compound; symmetry; method; mean interband ε2 from 800 to 2500 nm
Mn2Pd8S; P4/mmm; r2SCAN meta-GGA; 42